r²SCAN run on Zr5CN4 in C2/m, +1.6% biaxial strain in the (100) plane, other dimensions held finished: near-Fermi-level density of states (DOS, window half-width ≈ 0.2 eV) = 0.297 states/eV per atom, energy difference ΔE with respect to the unstrained lattice = 11.28 meV/atom, mean in-plane stress (negative in compression) = 9.121 GPa
r²SCAN+rVV10 run on trigonal ScVS2Se2 in P3m1 finished: near-Fermi-level density of states (DOS, window half-width ≈ 0.2 eV) = 0.267 states/eV per atom, spin polarisation of the electronic states near the Fermi level = 14.69 %, maximum atom-resolved spin moment = 0.938 μ_B